WC gives CuAl8 (I4/mmm) a density of states N(E) averaged over approximately EF ± 0.2 eV of 0.325 states/eV per atom. PBEsol+SOC predicts that rhombohedral Ti3CoS6 (R-3) has a density of states N(E) averaged over approximately EF ± 0.2 eV of 0.478 states/eV per atom.